Simulation summary

DFT (r2SCAN) run on monoclinic InSn2 in C2/m finished: average volume per atom = 26.9 A^3/atom
DFT (r2SCAN) run on hexagonal YFe4B in P6/mmm finished: shear modulus = 88.1 GPa, Young's modulus = 221 GPa, Poisson's ratio = 0.25, density ρ = 6.81 g/cm3, bulk modulus −V(∂P/∂V) = 149 GPa, universal elastic anisotropy (AU) = 0.02
DFT (r2SCAN) run on triclinic Ba2Ir2As2N in P-1 finished: magnitude of the As quadrupole coupling constant = 46.8 MHz, highest nuclear quadrupole resonance frequency of arsenic = 24.5 MHz, principal component of the electric field gradient at the nitrogen site = 1.22 ×10²¹ V/m², N-site field-gradient asymmetry parameter = 0.99, magnitude of the N quadrupole coupling constant = 0.601 MHz, highest nuclear quadrupole resonance frequency of nitrogen = 0.599 MHz
DFT (r2SCAN) run on CsNa2LiF4 in Cmcm finished: me* (DOS) = 0.54 mₑ, conduction band effective density of states Nc at room temperature = 1e+19 per cm³, energy offset of the second conduction band from the first = 0.95 eV, hole eff. mass = 6.5 mₑ, mh* (DOS) = 17 mₑ, Nv at room temperature = 1.8e+21 per cm³
DFT (r2SCAN) run on cubic AgSc2S4 in Fd-3m finished: density of states at the Fermi level = 0.41 per eV per atom
DFT (r2SCAN) run on rhombohedral RhPd in R-3m finished: 4d-projected local density of states at the Fermi level per eV per rhodium atom = 1.94, 4d-projected local density of states at the Fermi level per eV per palladium atom = 1.40
DFT (r2SCAN) run on orthorhombic BaPtInSn2 in Imm2 finished: ωp = 3.96 eV, RMS Fermi velocity = 6.14 ×10⁵ m/s, resistivity–mean free path product (ρλ) = 21.1 ×10⁻¹⁶ Ω m², lowest free-carrier plasma energy = 3.61 eV, largest intraband plasma frequency = 4.34 eV, resistivity–mean free path product along the best axis = 18.4 ×10⁻¹⁶ Ω m²
r2SCAN+rVV10 run on monoclinic Ba4GeI3 in P2/c finished: density of states at the Fermi level with spin-orbit coupling = 0.35 per eV per atom
r2SCAN+U run on Mg2MnNbO6 in P1 finished: hole mass 21° off [1−11] = 2.2 mₑ, hole mass 17° off [10−1] = 6.4 mₑ, hole mass 10° off [111] = 10 mₑ
DFT (r2SCAN) run on orthorhombic Ba2Ga3Al in Fmmm finished: density of states at the Fermi level = 0.59 per eV per atom
DFT (r2SCAN) run on orthorhombic YMgPd2In4 in Amm2 finished: density of states at the Fermi level = 0.36 per eV per atom
hybrid DFT (HSE06) run on CsRbHfO3 in Cmcm finished: theoretical bandgap energy = 4.82 eV